Simulation summary

TiMo (space group Cmmm) / revTPSS / density: 7.67 g/cm³ / states at Fermi level: 1.15 per eV per atom
MgGa2SnN4 (space group I-42m) / DFT-r2SCAN / density: 5.59 g/cm³ / energy above competing phases: 44 meV/atom / cohesive energy: 4.26 eV/atom
TlAsO2 (space group Pbcm) / r2SCAN+rVV10 / density: 7.20 g/cm³ / energy above competing phases: 21 meV/atom / cohesive energy: 3.93 eV/atom
Y4Ni3Ge (space group Pmm2) / revTPSS / density: 6.12 g/cm³ / states at Fermi level: 0.79 per eV per atom
Ti4NbGe3 (space group P-31m) / DFT-r2SCAN / density: 6.37 g/cm³ / energy above competing phases: 12 meV/atom / cohesive energy: 5.31 eV/atom / states at Fermi level: 0.62 per eV per atom
Sc3Co2Ge3 (space group Cmcm) / DFT-r2SCAN / density: 5.93 g/cm³ / energy above competing phases: 12 meV/atom / cohesive energy: 4.87 eV/atom / states at Fermi level: 0.35 per eV per atom
Ba2LaNbO6 (space group C2/m) / DFT-r2SCAN / density: 6.18 g/cm³ / cohesive energy: 6.44 eV/atom
InGeSe3 (space group P-31m) / DFT-r2SCAN / density: 5.24 g/cm³ / energy above competing phases: -30 meV/atom / cohesive energy: 3.29 eV/atom
Na6SrBr8 (space group Fm-3m) / DFT-r2SCAN / density: 3.32 g/cm³ / energy above competing phases: 19 meV/atom / cohesive energy: 3.17 eV/atom
Sc3Bi2Se (space group P-3m1) / DFT-r2SCAN / density: 7.07 g/cm³ / energy above competing phases: 45 meV/atom / cohesive energy: 4.32 eV/atom / states at Fermi level: 0.35 per eV per atom
LaIr2As2 (space group P4/nmm) / DFT-r2SCAN / density: 11.97 g/cm³ / energy above competing phases: 9 meV/atom / cohesive energy: 5.68 eV/atom / states at Fermi level: 0.46 per eV per atom
Y2W2O7 (space group R3m) / DFT-r2SCAN / density: 8.10 g/cm³ / energy above competing phases: 172 meV/atom / cohesive energy: 6.82 eV/atom / states at Fermi level: 0.24 per eV per atom